r2SCAN+rVV10 predicts that the (21-31) surface of Pr3RhTe4 (R3m) has a surface energy of 0.67 J m⁻².

r²SCAN predicts that cubic perovskite ThTaN₃(100) surface (remark: perhaps lowered by a distortion) has a surface energy of 0.88 J m⁻².

r²SCAN predicts that the (010) surface of Ti8O15 (P-1) has a surface energy of 1.21 J m⁻².

r²SCAN predicts that NaPt₂Au₃O₆(131̄) surface (C2/m, No. 12) has a surface energy of 1.03 J m⁻².